1. Ag2AuSbS4 (space group Pmn21): r2SCAN meta-GGA energy separation between the two highest valence bands 0.00 eV
2. Mn2(PO4)Cl (space group Pna2_1, no. 33): r²SCAN+U pressure derivative of the band gap 11.7 meV/GPa, calculated volumetric deformation potential of the energy gap -0.91 eV, calculated direct-gap volume deformation potential a_V -1.01 eV, volume scaling exponent of the magnetic moment 0.07, bulk modulus B 77.5 GPa
3. Pd3CuZn (space group Cmcm, no. 63): r2SCAN meta-GGA n(Pd 4d) per atom summed over filled states 9.5, normalized first moment of the occupied Pd 4d projected density of states about E_F -2.56 eV, n(Cu 3d) per atom summed over filled states 9.8, normalized first moment of the occupied Cu 3d projected density of states about E_F -2.19 eV, n(Zn 3d) per atom summed over filled states 10, normalized first moment of the occupied Zn 3d projected density of states about E_F -7.01 eV
4. LaTa2O5N (space group P21): r2SCAN meta-GGA n(O 2p) per atom summed over filled states 4.9, centre of gravity of the occupied O 2p states with respect to the top of the valence band -3.17 eV, n(N 2p) per atom summed over filled states 4.1, centre of gravity of the occupied N 2p states with respect to the top of the valence band -1.52 eV
5. HfZr2Sn (space group P4/mmm, no. 123): r2SCAN meta-GGA mean interband ε″ (800–2500 nm) 45
6. Ni2VAl (space group P4/mmm, no. 123): r2SCAN meta-GGA single-crystal elastic constant C11 325 GPa, single-crystal elastic constant C12 79.4 GPa, single-crystal elastic constant C13 150 GPa, single-crystal elastic constant C33 264 GPa, single-crystal elastic constant C44 139 GPa, single-crystal elastic constant C66 87.7 GPa
7. In2PuCl6 (space group P2_1/c, no. 14): r²SCAN+U atomic volume 33.0 Å³/atom
8. CaMg14TiO16 (space group Pmmm): r²SCAN+U largest sphere-integrated spin magnetisation 1.27 Bohr magnetons